DFT results

Calculations on the gas-phase dissociative electron attachment e⁻ + NbF3Cl2 → NbF2Cl2⁻ + F with r²SCAN-D4//ωB97X-D3(BJ) (remark: not checked against measurements; a ground state's spin is unsure) yield a thermodynamic energy threshold E_thr at 0 K of 3.39 eV.
Calculations on the formation of the PtO(OH)⁺/OH⁻ ion pair in electron collisions with free PtO(OH)2 molecules with B2GP-PLYP-D3(BJ)//ωB97X-D3(BJ) (remark: not checked against measurements) yield a thermodynamic energy threshold E_thr at 0 K of 9.96 eV.
With CCSD(T)//ωB97X-D3(BJ), we obtain for the appearance of F⁺ from gaseous RuF(NH2) under electron impact (co-products: Ru(NH2) + 2 e⁻) (remark: not checked against measurements) a thermodynamic energy threshold E_thr at 0 K of 22.45 eV.
Calculations on the gas-phase dissociative ionization e⁻ + SiCl2(NHMe2) → SiCl(NHMe2)⁺ + Cl + 2 e⁻ with PBE0-D3(BJ)//ωB97X-D3(BJ) (remark: not checked against measurements) yield a thermodynamic energy threshold E_thr at 0 K of 10.41 eV.
With PBE0-D3(BJ)//ωB97X-D3(BJ), we obtain for the CClBrI⁻ + Br dissociation channel of electron attachment to an isolated CClBr2I molecule (remark: not checked against measurements) a thermodynamic energy threshold E_thr at 0 K of 0.01 eV.
With r²SCAN-D4//ωB97X-D3(BJ), we obtain for the gas-phase dissociative electron attachment e⁻ + AlMe2(dmp) → AlMe(dmp) + CH3⁻ (dmp: 3-dimethylaminopropyl) (remark: not checked against measurements) a thermodynamic energy threshold E_thr at 0 K of 3.49 eV.
With B2GP-PLYP-D3(BJ)//ωB97X-D3(BJ), we obtain for dissociative electron attachment to gas-phase Si(SiH3) giving SiH3⁻ and Si (remark: not checked against measurements) a thermodynamic energy threshold E_thr at 0 K of 1.21 eV.
With B2GP-PLYP-D3(BJ)//ωB97X-D3(BJ), we obtain for Co(CO)2⁻ formation through loss of neutral CO in DEA to gaseous Co(CO)3 (remark: not checked against measurements; spin-contaminated; a ground state's spin is unsure) a thermodynamic energy threshold E_thr at 0 K of 0.77 eV.
With B2GP-PLYP-D3(BJ)//ωB97X-D3(BJ), we obtain for the gas-phase dissociative ionization e⁻ + HfEtCl → HfCl + C2H5⁺ + 2 e⁻ (remark: not checked against measurements; the spin-orbit correction may lower a closed shell slightly too much; spin-contaminated) a thermodynamic energy threshold E_thr at 0 K of 11.04 eV.
With PBE0-D3(BJ)//ωB97X-D3(BJ), we obtain for the reaction RuCl3(NH2)(g) + e⁻ → RuCl3⁺(g) + NH2(g) + 2e⁻ (remark: not checked against measurements) a thermodynamic energy threshold E_thr at 0 K of 11.88 eV.
With r²SCAN-D4//ωB97X-D3(BJ), we obtain for the gas-phase dissociative ionization e⁻ + Nb(OH) → Nb⁺ + OH + 2 e⁻ (remark: not checked against measurements; an atom's spin-orbit lowering may be too small) a thermodynamic energy threshold E_thr at 0 K of 11.72 eV.
Calculations on the gas-phase ion-pair formation e⁻ + Cu(acac)(PF3) → Cu(PF3)⁺ + acac⁻ + e⁻ (acac: acetylacetonato) with PBE0-D3(BJ)//ωB97X-D3(BJ) (remark: not checked against measurements) yield a thermodynamic energy threshold E_thr at 0 K of 8.19 eV.
With r²SCAN-D4//ωB97X-D3(BJ), we obtain for Br⁻ formation from gaseous CCl2Br by electron-induced ion-pair dissociation, leaving CCl2⁺ (remark: not checked against measurements) a thermodynamic energy threshold E_thr at 0 K of 8.02 eV.
With CCSD(T)//ωB97X-D3(BJ), we obtain for dissociative electron attachment to gas-phase Ta(NH2) giving NH2⁻ and Ta (remark: not checked against measurements; an atom's spin-orbit lowering may be too small) a thermodynamic energy threshold E_thr at 0 K of 3.17 eV.
Calculations on the ZrCl3(NH3)⁻ + Cl dissociation channel of electron attachment to an isolated ZrCl4(NH3) molecule with r²SCAN-D4//ωB97X-D3(BJ) (remark: not checked against measurements) yield a thermodynamic energy threshold E_thr at 0 K of 4.00 eV.
Calculations on the appearance of H⁺ from gaseous Ge2H6 under electron impact (co-products: GeH2(GeH3) + 2 e⁻) with B2GP-PLYP-D3(BJ)//ωB97X-D3(BJ) (remark: not checked against measurements) yield a thermodynamic energy threshold E_thr at 0 K of 16.99 eV.
With ωB97M-V//ωB97X-D3(BJ), we obtain for the gas-phase dissociative ionization e⁻ + TeH(OMe) → Te(OMe)⁺ + H + 2 e⁻ (remark: not checked against measurements) a thermodynamic energy threshold E_thr at 0 K of 10.94 eV.
Calculations on Cl⁻ formation from gaseous WF4Cl2 by electron-induced ion-pair dissociation, leaving WF4Cl⁺ with PBE0-D3(BJ)//ωB97X-D3(BJ) (remark: not checked against measurements) yield a thermodynamic energy threshold E_thr at 0 K of 8.25 eV.
Calculations on InF⁻ formation through loss of neutral NH2 in DEA to gaseous InF(NH2) with CCSD(T)//ωB97X-D3(BJ) (remark: not checked against measurements) yield a thermodynamic energy threshold E_thr at 0 K of 0.57 eV.
With B2GP-PLYP-D3(BJ)//ωB97X-D3(BJ), we obtain for the gas-phase dissociative electron attachment e⁻ + RuMeCl3 → RuMeCl2 + Cl⁻ (remark: not checked against measurements; a ground state's spin is unsure) a thermodynamic energy threshold E_thr at 0 K of -0.79 eV.
Calculations on the gas-phase dissociative electron attachment e⁻ + InMe(NH2)2 → InMe(NH2) + NH2⁻ with CCSD(T)//ωB97X-D3(BJ) (remark: not checked against measurements) yield a thermodynamic energy threshold E_thr at 0 K of 2.46 eV.
With ωB97M-V//ωB97X-D3(BJ), we obtain for the gas-phase dissociative ionization e⁻ + Zn(acac)2 → Zn(acac)⁺ + acac + 2 e⁻ (acac: acetylacetonato) (remark: not checked against measurements) a thermodynamic energy threshold E_thr at 0 K of 11.05 eV.
With r²SCAN-D4//ωB97X-D3(BJ), we obtain for the gas-phase dissociative ionization e⁻ + CuCp(NCMe) → CuCp + MeCN⁺ + 2 e⁻ (NCMe: acetonitrile) (remark: not checked against measurements) a thermodynamic energy threshold E_thr at 0 K of 13.59 eV.
Calculations on the gas-phase dissociative ionization e⁻ + LaCl2(SH) → LaCl2⁺ + SH + 2 e⁻ with r²SCAN-D4//ωB97X-D3(BJ) (remark: not checked against measurements) yield a thermodynamic energy threshold E_thr at 0 K of 9.83 eV.
Calculations on the OH⁺ + NbO + 2e⁻ fragmentation channel of gas-phase NbO(OH) under electron impact with B2GP-PLYP-D3(BJ)//ωB97X-D3(BJ) (remark: not checked against measurements) yield a thermodynamic energy threshold E_thr at 0 K of 17.61 eV.
Calculations on the gas-phase dissociative electron attachment e⁻ + HfH(NMe2) → Hf(NMe2) + H⁻ with ωB97M-V//ωB97X-D3(BJ) (remark: not checked against measurements; the spin-orbit correction may lower a closed shell slightly too much) yield a thermodynamic energy threshold E_thr at 0 K of 2.14 eV.
With PBE0-D3(BJ)//ωB97X-D3(BJ), we obtain for the gas-phase dissociative electron attachment e⁻ + AlCl(SMe) → AlCl⁻ + SMe (remark: not checked against measurements) a thermodynamic energy threshold E_thr at 0 K of 1.62 eV.
With B2GP-PLYP-D3(BJ)//ωB97X-D3(BJ), we obtain for the gas-phase dissociative electron attachment e⁻ + tBuSH → CH3C(CH2)(CH3)SH⁻ (as loosely held pieces) + H (parent molecule: tert-butanethiol) (remark: not checked against measurements) a thermodynamic energy threshold E_thr at 0 K of 1.99 eV.
With ωB97M-V//ωB97X-D3(BJ), we obtain for the gas-phase dissociative ionization e⁻ + Ir(Me-amd)(C2H4) → Ir(C2H4)⁺ + Me-amd + 2 e⁻ (Me-amd: N,N'-dimethylacetamidinato) (remark: not checked against measurements) a thermodynamic energy threshold E_thr at 0 K of 11.04 eV.
Calculations on the OH⁺ + NbO(OH) + 2e⁻ fragmentation channel of gas-phase NbO(OH)2 under electron impact with B2GP-PLYP-D3(BJ)//ωB97X-D3(BJ) (remark: not checked against measurements) yield a thermodynamic energy threshold E_thr at 0 K of 18.31 eV.
With CCSD(T)//ωB97X-D3(BJ), we obtain for the appearance of H⁺ from gaseous YH3 under electron impact (co-products: YH2 + 2 e⁻) (remark: not checked against measurements) a thermodynamic energy threshold E_thr at 0 K of 16.69 eV.
With r²SCAN-D4//ωB97X-D3(BJ), we obtain for the appearance of Br⁺ from gaseous ScOBr under electron impact (co-products: ScO + 2 e⁻) (remark: not checked against measurements) a thermodynamic energy threshold E_thr at 0 K of 16.07 eV.